DFT results

Zn4Cd6SeSTe8 in #1, +1% isotropic strain within the (001) plane | PBEsol+D3 | calculated band gap 0.75 eV